DFT results

* AlIn2Se3 (P1), sheet, 1 layer: HSE06+D3 energy of cleavage 0.2 J/m²
* ferric phosphate (No. 20), manganese-for-iron substitution (MnFe), sublattice concentration 1/4: DFT-LDA (remark: not the ground state) net spin magnetization integrated over the cell 19 μB, maximum spin magnetic moment on a single atom 4.076 μB
* Ni2AgSi (P4/mmm), (110) surface, 7.7 Å film: SevenNet-l3i5 (machine-learned potential) surface formation energy 1.1 J/m²
* KRbS(110) (No. 62), t_film = 10.6 Å: DFT (PBEsol) surface formation energy 0.3 J/m²